Simulation summary

r²SCAN gives trigonal BaO8SSeSr (P3m1) (under biaxial strain of +1% in the (10-10) plane) a lattice constant c of 8.117 Å, a density of 3.570 g/cm³, a mean distance to the nearest neighbour of 1.742 Å, a shortest distance from Se to its first shell of neighbours of 1.639 Å, a longest distance from Se to its first shell of neighbours of 1.641 Å and a strain normal to the (10-10) plane of -1.033 %. GGA-PBEsol predicts that 1:2 ordered perovskite Ba3CaO9Ta2 ([1-100]–[11-20] shear strain: +4.5%) has a lowest optical phonon at the zone centre (negative if imaginary) of -59.19 cm⁻¹, a mean electronic relative permittivity of 4.627 and a long-wavelength refractive index (mean over directions) of 2.151. HSE06 gives Y6Pb3O2 (I4/mmm) a lowest optical phonon at the zone centre (negative if imaginary) of 46.18 cm⁻¹. PET-OMat-S (machine-learned potential) predicts that tetragonal AuGaZr2 (P4/mmm) (remark: without LO-TO splitting) has a top optical phonon of 202 cm⁻¹. HSE06 gives cubic HfMgPd2 (Fm-3m) (remark: without LO-TO splitting) a top optical phonon of 261 cm⁻¹. r2SCAN-L gives tetragonal CuRu2 (I4/mmm) a calculated band gap of 0.0 eV. PBEsol+D3(BJ) gives monoclinic Al2Cs2P2S (C2/m) (under biaxial strain of +2% in the (001) plane) a calculated smallest direct gap of 1.964 eV. GGA-PBEsol gives rhombohedral AlBiO6Zn2 (R3) a mean electron mass of 0.20 electron masses. GGA-PBEsol predicts that orthorhombic Cd3STe3Zn (Pmm2) (+1% [001] uniaxial strain) has a volume of 30 Å³ per atom. GGA-PBEsol predicts that AuSbO4 (C2/c) (remark: without LO-TO splitting) has a top optical phonon of 689 cm⁻¹. PBEsol+U gives trigonal BeMgO4Zn2 (P3m1) a mean electron mass of 0.32 electron masses. r²SCAN gives tetragonal CuIn2O4 (P4/ncc) (in the Bi2CuO4 lattice) a net moment of 0.1 μB per atom. r²SCAN predicts that AgCd2InO4 (I-42m) has a volume of 16 Å³ per atom. HSE06 gives tetragonal Mn4Pd3Pt (I4/mmm) (-2.4% [100] uniaxial strain) a net moment of 0.0 μB per atom. HSE06 predicts that trigonal KNaSSe (P3m1) has a calculated smallest direct gap of 2.345 eV. HSE06 gives orthorhombic Cu2GeS3 (Imm2) (-1.5% [010] uniaxial strain) a lowest optical phonon at the zone centre (negative if imaginary) of 68.67 cm⁻¹. r²SCAN gives RbK2Cu3Cl6 (C2/m) a mean distance from K to its 6 nearest neighbours of 3.137 Å and a mean distance from Rb to its 6 nearest neighbours of 3.291 Å. Tersoff (force field) gives rhombohedral Ge3Si7 (R3m) (under biaxial strain of +1.5% in the (0001) plane) a lowest optical phonon at the zone centre (negative if imaginary) of 69.03 cm⁻¹. PET-MAD-S 1.6+D3(BJ) (machine-learned potential) gives AgCuGa2Te3S (Cm) (+1.5% biaxial strain in the (001) plane) (remark: without LO-TO splitting) a top optical phonon of 303 cm⁻¹. GGA-PBEsol gives tetragonal Ag4AlInSc6 (I4/mmm) a volume of 20 Å³ per atom. LDA predicts that hexagonal Br2FY (P63/mmc) has an energy of formation of -3.0 eV per atom. HSE06 gives orthorhombic Al4CuPtZr2 (Amm2) a density of states within about 0.2 eV of the Fermi level of 0.359 states/eV per atom. HSE06 gives triclinic BrCl3Cu2KTl (P1) (remark: doubtful) a mean electron mass of 0.89 electron masses. HSEsol gives fcc Pt a calculated band gap of 0.0 eV. In experiments on Pt (Fm-3m), the band gap is 0 eV (a metal, no gap). vdW-DF-cx predicts that tetragonal Cu2SiTi (P4/mmm) has a density of states within about 0.2 eV of the Fermi level of 0.602 states/eV per atom and a mean Fermi velocity of 3.673 10⁵ m/s. vdW-DF2 gives VReS3Se (P3m1) (on the lattice of WReS3Se) a calculated band gap of 0.0 eV. HSE12s gives GeSi7C2 (R3m) a density of states within about 0.2 eV of the Fermi level of 0.039 states/eV per atom. EAM (force field) gives hexagonal Ag2Cu3Pt (P-6m2) a lowest optical phonon at the zone centre (negative if imaginary) of 31.87 cm⁻¹. PET-MAD-S 1.6 (machine-learned potential) predicts that monoclinic CdMgPb4S2Se4 (Cm) has an energy of formation of -0.8 eV per atom. HSE06 gives hexagonal Ga4MgSr (P-6m2) a calculated band gap of 0.0 eV. r²SCAN gives monoclinic F2LaLuS2 (C2/m) a static permittivity of 32. GGA-PBEsol gives trigonal Br6MgRbSc (P312) a static permittivity of 7.